Simulation summary

formula, space group, system, functional, remark, density of states within about 0.2 eV of the Fermi level [states/eV per atom]
InCuH2O2, #115, P = 2 GPa, BLYP, doubtful, 0.121